r2SCAN+rVV10 predicts that a substitutional Sr impurity at the In site in zinc-blende indium(III) antimonide has a distance from the Sr atom to its nearest neighbour, Sb (charge +1) of 3.16 Å, a displacement of the Sr atom from the lattice site (charge +1) of 1.48 Å, a distance from the Sr atom to its nearest neighbour, Sb (charge -1) of 3.11 Å and a displacement of the Sr atom from the lattice site (charge -1) of 2.27 Å.